We ran HSE06@PBE on HfO<sub>6</sub>SnSr<sub>2</sub> (#83) and found that its calculated min. direct gap is 5.364 eV. When Ni<sub>3</sub>O<sub>6</sub>W (#146) is calculated with GGA-PBE (remark: doubtful), the effective mass of electrons is 2.70 m_e. We ran PET-OMAD-S (machine-learned potential) on Ge<sub>4</sub>Si<sub>3</sub>Zr (#156) and found that its lowest optical-branch frequency at the BZ center (negative for an imaginary mode) is -37.28 cm^-1. When Zr3Fe4Sb2 (P-62m) (+3% uniaxial strain along [11-20]) is calculated with SCAN, the calculated VBM–CBM gap is 0.00 eV. When a sheet of MoO3 is calculated with GGA-PBE, the a-axis lattice constant is 3.679 Å, the unit cell dimension b is 3.929 Å, the average nearest-neighbor distance is 1.766 Å, the separation of the outermost nuclei along the surface normal is 6.384 Å, the shortest Mo–X distance (X in the first shell) is 1.680 Å and the longest Mo–neighbour distance in the first coordination sphere is 2.193 Å. When HfNb3Si4 (Pmmn) is calculated with optB88-vdW (remark: doubtful: it includes the strain energy of another functional's geometry), the enthalpy of formation is -0.28 eV/atom. We ran rSCAN on CoLi<sub>2</sub>Mn<sub>3</sub>O<sub>8</sub> (#160) and found that its calculated VBM–CBM gap is 0.24 eV. When lacunar spinel GaMo<sub>4</sub>Se<sub>8</sub> ((111)-plane biaxial strain: -0.5%) is calculated with GGA-PBEsol, the calculated VBM–CBM gap is 0.00 eV. When CoNiSi4 (P4/mmm) (+2% biaxial strain in the (001) plane, other dimensions held) is calculated with GGA-PBEsol (remark: without LO-TO splitting), the maximum zone-center phonon frequency (no LO-TO splitting) is 411 cm^-1. We ran GW (G₀W₀@LDA) on Cd<sub>2</sub>SSe (#115) ((001)-plane biaxial strain: +3%) and found that its calculated VBM–CBM gap is 1.36 eV. We ran GGA-PBE on AlCo<sub>3</sub> (#164) (uniaxial strain ε = -1% along [11-20]) and found that its total magnetic moment per atom is 0.00 μB/atom. We ran r²SCAN on C<sub>2</sub>Ca<sub>3</sub>Cd<sub>2</sub>Hf<sub>3</sub> (#115) (ε<sub>biax</sub> = +3% in the (001) plane, all other strains zero) (remark: doubtful: the average over energy may be far from the value at the Fermi level itself, and can even change the other way) and found that its density of states within about 0.2 eV of the Fermi energy is 0.732 states/eV per atom. We ran MACE-MPA-0 (machine-learned potential) on Al<sub>2</sub>LaLuO<sub>6</sub> (#123) and found that its atomic volume is 10.5 Å3/atom. We ran PW91 on a 2D sheet of Ca<sub>2</sub>ClFeO<sub>3</sub> (+1% in-plane biaxial strain) and found that its density of states within about 0.2 eV of the Fermi energy is 0.258 states/eV per atom, its spin polarization near the Fermi level is -66.92 % and its largest local spin magnetic moment μ<sub>spin</sub> is 3.613 μ_B. We ran r²SCAN on As<sub>2</sub>GaIn (#156) ((0001)-plane biaxial strain: -1.6%) and found that its elastic strain energy is 5.898 meV atom⁻¹ and its avg. in-plane stress (+ = tension) is -2.372 GPa. When gold(I) sulfide (Au<sub>2</sub>S) (#224) is calculated with HSE06@PBE, the calculated min. direct gap is 2.568 eV. When HfZrSe4 (P4/mmm) is calculated with RPBE (remark: doubtful), the density of states within about 0.2 eV of the Fermi energy is 0.305 states/eV per atom. We ran r²SCAN on SeTeW (#6) ((001)-plane biaxial strain: +1%) and found that its density of states within about 0.4 eV of the Fermi energy is 0.263 states/eV per atom. When As<sub>2</sub>O<sub>7</sub>Os<sub>2</sub> (#227) is calculated with GGA-PBEsol, the atomic volume is 11.1 Å3/atom. When a 2D sheet of BiSbSe<sub>2</sub>Te is calculated with HSE, the EA is 4.54 eV. We ran HSE06@PBE on sodium thioarsenate (Na<sub>3</sub>AsS<sub>4</sub>) (#217) (same cell size and shape as Na<sub>3</sub>SbS<sub>4</sub>) and found that its calculated min. direct gap is 2.804 eV. When tetragonal strontium stannate (#140) ((100)-plane biaxial strain: -1.5%) is calculated with r²SCAN, the elastic strain energy is 6.548 meV atom⁻¹ and the avg. in-plane stress (+ = tension) is -5.079 GPa. When VRuO4 (Cmmm) (+2.4% uniaxial strain along [001], other dimensions held) is calculated with r²SCAN, the electronic DOS g(E<sub>F</sub>) is 0.678 states/eV per atom. We ran SCAN on Ce2BiO2 (No. 139) (+3% biaxial strain parallel to (100)) and found that its spin polarization near the Fermi level is 75.97 % and its largest local spin magnetic moment μ<sub>spin</sub> is 0.743 μ_B.